{"compound": "cubic CsGeI3", "space_group": "Pm-3m", "method": "PET-OMAD-S (machine-learned potential)", "bulk elastic modulus [GPa]": 19}
{"compound": "TiGe", "space_group": "F-43m, #216", "system": "in the unit cell of SnGe", "method": "PET-OMat-S (machine-learned potential)", "bulk elastic modulus [GPa]": 25}
{"compound": "NbV5C3N3", "space_group": "P3m1, #156", "method": "MACE-MPA-0 (machine-learned potential)", "bulk elastic modulus [GPa]": 305}
{"compound": "TaSi7C8", "space_group": "R3m, #160", "method": "MACE-MPA-0 (machine-learned potential)", "bulk elastic modulus [GPa]": 206}
{"compound": "Zn2SeTe", "space_group": "P3m1, #156", "method": "DFT-LDA", "bulk elastic modulus [GPa]": 61}
{"compound": "Al4Ni3Ag3La2", "space_group": "Amm2, #38", "method": "MACE-MPA-0 (machine-learned potential)", "bulk elastic modulus [GPa]": 87}
{"compound": "cubic perovskite HfPbO3", "method": "DFT (PBE)", "bulk elastic modulus [GPa]": 167, "measured": "HfPbO3 (orthorhombic perovskite, Pbam): bulk modulus 142 GPa"}
{"compound": "In4PAs2Sb", "space_group": "R3m", "method": "SevenNet-l3i5 (machine-learned potential)", "bulk elastic modulus [GPa]": 44}
{"compound": "BiAg3S3", "space_group": "R3c, #161", "method": "PET-OMat-S (machine-learned potential)", "bulk elastic modulus [GPa]": 22}
{"compound": "Zn2SSe", "space_group": "P3m1, #156", "method": "PET-OMat-S (machine-learned potential)", "bulk elastic modulus [GPa]": 62}
{"compound": "half-Heusler NiTiGe", "method": "DFT (PBEsol)", "bulk elastic modulus [GPa]": 160}
{"compound": "antiperovskite SnCa3O", "method": "DFT (PBE)", "bulk elastic modulus [GPa]": 55}
{"compound": "Hf4CN3", "space_group": "Pm-3m, #221", "method": "DFT (PBEsol)", "bulk elastic modulus [GPa]": 285}
{"compound": "Zr3Sn3N8", "space_group": "R-3m", "method": "PET-OMat-S (machine-learned potential)", "bulk elastic modulus [GPa]": 172}
{"compound": "Mg2Zn3O5", "space_group": "I-4m2", "method": "SevenNet-0 (machine-learned potential)", "bulk elastic modulus [GPa]": 122}
{"compound": "Fe4C", "space_group": "Pm-3m", "system": "on the lattice of Fe4N", "method": "DFT-LDA", "bulk elastic modulus [GPa]": 285}